Simulation summary

The reaction [C6H6N]* + AlCl3 → Cl* + [C6H6N]AlCl2 at a full inhibitor layer of aniline (bound by aniline → C6H6N* + ½ H2; 5.4 per nm²), less one molecule per cell, on bare Cu(111) (1.48 nm² cell) was studied in r2SCAN+rVV10 (remark: not checked against measurements; a lower path may exist), where its energy of the transition state with respect to the separated reactants equals 0.07 eV and its activation energy from the adsorbed state equals 1.04 eV.
Within rev-vdW-DF2//r2SCAN+rVV10, the reaction CoCp(CO)2 → Co(C5H5)(CO)* + CO* (CoCp(CO)2 = dicarbonyl(cyclopentadienyl)cobalt) at a full inhibitor layer of acetylacetone (enol) (bound by Hacac → C5H7O2* + ½ H2; 2.7 per nm²) on bare Co(0001) slab (1.47 nm² cell) (remark: not checked against measurements; from a constrained structure, not a true saddle; the inhibitors move aside, over an unknown barrier; the top may be a constrained point on the way into the layer) is found to have an energy of the transition state with respect to the separated reactants of 1.08 eV and a transition-state destabilization by the inhibitor (positive if raised), inhibited minus uninhibited surface at their respective best sites of 3.48 eV.
Within HSE06-D3(BJ)//r2SCAN+rVV10, the reaction O-[C3H9Si]* + GaCl3 → O-GaCl2* + [C3H9Si]Cl at a full inhibitor layer of (dimethylamino)trimethylsilane (bound by SiMe3(NMe2) + H* → SiC3H9* + C2H7N; 2.5 per nm²) on non-crystalline HfO2 with 6.7 surface OH groups per square nanometer (1.19 nm² cell) (remark: not checked against measurements; one patch of a glass that a learned potential made) is found to have an energy of the transition state with respect to the separated reactants of -0.04 eV, an activation energy from the adsorbed state of 2.03 eV, a ΔE_r for forming the adsorbed products from the non-interacting reactants of -1.54 eV and a ΔE_rxn (separated reactants → separated products) of -1.10 eV.
The reaction MoCl5 → MoCl4* + Cl* at a full inhibitor layer of FC6H4NH2 (bound by FC6H4NH2 → C6H5NF* + ½ H2; 2.7 per nm²), less one molecule per cell, on bare W(110) (1.48 nm² cell) was studied in rev-vdW-DF2//r2SCAN+rVV10 (remark: not checked against measurements; the inhibitors move aside, over an unknown barrier), where its energy of the transition state with respect to the separated reactants equals -4.35 eV, its activation energy from the adsorbed state equals 0.29 eV, its transition-state destabilization by the inhibitor (positive if raised), inhibited minus uninhibited surface at their respective best sites equals 1.79 eV and its ΔE_r for forming the adsorbed products from the non-interacting reactants equals -5.61 eV.
The reaction Mo(CO)6 → Mo(CO)5* + CO* at a full inhibitor layer of trimethoxy(propyl)silane (bound by Si(nPr)(OMe)3 → SiC5H13O2* + CH3O*; 1.7 per nm²) on bare TiN(100) slab (1.78 nm² cell) was studied in optB88-vdW//r2SCAN+rVV10 (remark: not checked against measurements; an unconfirmed saddle), where its energy of the transition state with respect to the separated reactants equals 0.11 eV, its activation energy from the adsorbed state equals 0.81 eV and its transition-state destabilization by the inhibitor (positive if raised), inhibited minus uninhibited surface at their respective best sites equals 0.93 eV.
Within r2SCAN+rVV10, the reaction Mo(CO)6 → Mo(CO)5* + CO at a full inhibitor layer of octylphosphonic acid (bound by OctPO3H2 + OH* → PC8H18O3* + H2O; 4.1 per nm²), less one molecule per cell, on non-crystalline SiO2 with 4.1 surface OH groups per square nanometer (1.45 nm² cell) (remark: not checked against measurements; an unconfirmed saddle; one patch of a glass that a learned potential made; the reference layer relaxed to a lower form; the slab has a lower form) is found to have an energy of the transition state with respect to the separated reactants of 1.46 eV, an activation energy from the adsorbed state of 1.94 eV and a transition-state destabilization by the inhibitor (positive if raised), inhibited minus uninhibited surface at their respective best sites of 1.09 eV.
The reaction O-H* + InCp → O-In* + CpH (InCp = (cyclopentadienyl)indium) at a full inhibitor layer of (dimethylamino)trimethylsilane (bound by SiMe3(NMe2) + H* → SiC3H9* + C2H7N; 2.7 per nm²) on non-crystalline Al2O3 with 7.2 surface OH groups per square nanometer (1.11 nm² cell) was studied in optB88-vdW//r2SCAN+rVV10 (remark: not checked against measurements; one patch of a glass that a learned potential made; the slab has a lower form), where its energy of the transition state with respect to the separated reactants equals 0.17 eV, its activation energy from the adsorbed state equals 0.89 eV, its transition-state destabilization by the inhibitor (positive if raised), inhibited minus uninhibited surface at their respective best sites equals 0.45 eV, its ΔE_r for forming the adsorbed products from the non-interacting reactants equals -0.90 eV and its ΔE_rxn (separated reactants → separated products) equals -0.35 eV.
Within optB88-vdW//r2SCAN+rVV10, the reaction Ru(acac)2(CO)2 → Ru(acac)2(CO)* + CO* (Ru(acac)2(CO)2 = bis(acetylacetonato)dicarbonylruthenium) at a full inhibitor layer of acetylacetone (enol) (bound by Hacac → C5H7O2* + ½ H2; 2.5 per nm²), less one molecule per cell, on bare Ru(0001) slab (1.57 nm² cell) (remark: not checked against measurements) is found to have an energy of the transition state with respect to the separated reactants of -1.02 eV, an activation energy from the adsorbed state of 0.42 eV, a transition-state destabilization by the inhibitor (positive if raised), inhibited minus uninhibited surface at their respective best sites of 1.85 eV and a ΔE_r for forming the adsorbed products from the non-interacting reactants of -1.17 eV.
Within r2SCAN+rVV10, the reaction Ru(EtCp)* + H2 → RuH(EtCp)* + H* (with that H on an atom that held the fragment) on hydroxylated monoclinic ZrO2(-111), with 4.5 bridging OH per nm², carrying the product of O-H* + Ru(EtCp)(NC4H4) → O-Ru(EtCp)* + pyrrole (1.33 nm² cell) (remark: not checked against measurements; a barrierless path may exist; the precursor's own reaction is doubtful) is found to have an energy of the transition state with respect to the separated reactants of 0.42 eV.
Within RPBE//r2SCAN+rVV10, the reaction Ru(acac)2(CO)2 → Ru(acac)(CO)2* + acac* (Ru(acac)2(CO)2 = bis(acetylacetonato)dicarbonylruthenium) on bare Mo(110) slab (1.54 nm² cell) (remark: r2SCAN+rVV10 missed its lab check on barriers; a higher saddle may lie on the way; a lower path may exist; a structure isn't fully relaxed; an unconfirmed saddle; the saddle may be that of another motion) is found to have an energy of the transition state with respect to the separated reactants of -1.25 eV and a highest barrier measured from an on-path minimum of 0.60 eV.
The reaction O-H* + HfCpCl3 → O-HfCl3* + CpH (HfCpCl3 = trichloro(cyclopentadienyl)hafnium) on amorphous-like RuO2 layer on Ru(0001) with 3.8 surface OH per nm² (modelling Ru's native oxide) (1.57 nm² cell) was studied in rev-vdW-DF2//r2SCAN+rVV10 (remark: r2SCAN+rVV10 missed its lab check on barriers; a structure isn't fully relaxed; its electronic state is in doubt; one patch of a glass that a learned potential made), where its energy of the transition state with respect to the separated reactants equals -0.55 eV.
Within ωB97M-V//r2SCAN+rVV10, the reaction Ru(chd)(CO)2* + H2 → RuH(CO)2(chd·H)* (and then RuC8H10O2 leaves to the gas) on β-Si3N4(0001) with 6.0 OH and 6.0 NH per nm², carrying the product of Ru(chd)(CO)3 → Ru(chd)(CO)2* + CO (1.50 nm² cell) (remark: not checked against measurements; a higher saddle may lie on the way; a lower path may exist; an unconfirmed saddle; the reference surface relaxed to a lower form; the saddle may be that of another motion; the slab has a lower form) is found to have an energy of the transition state with respect to the separated reactants of 0.75 eV.
Within rev-vdW-DF2//r2SCAN+rVV10, the reaction MoO2Cl2 → MoOCl2* + O* at a full inhibitor layer of butanethiol (bound by BuSH → C4H9S* + ½ H2; 7.0 per nm²), less one molecule per cell, on bare Rh(111) (0.99 nm² cell) (remark: not checked against measurements; an unconfirmed saddle; its electronic state is in doubt; r2SCAN+rVV10's magnetism here may be an artefact; the reference layer relaxed to a lower form) is found to have an energy of the transition state with respect to the separated reactants of 1.32 eV, an activation energy from the adsorbed state of 1.94 eV and a transition-state destabilization by the inhibitor (positive if raised), inhibited minus uninhibited surface at their respective best sites of 2.40 eV.
The reaction Ru(PhEt)(Et-chd) → Ru(PhEt)* + Et-chd (Ru(PhEt)(Et-chd) = (1-ethyl-1,4-cyclohexadiene)(ethylbenzene)ruthenium) on wurtzite CoO(0001) with 5.7 bridging OH per nm² (a model of cobalt's native oxide) (1.40 nm² cell) was studied in HSE06-D3(BJ)//r2SCAN+rVV10 (remark: r2SCAN+rVV10 missed its lab check on barriers; a lower path may exist), where its energy of the transition state with respect to the separated reactants equals 0.41 eV.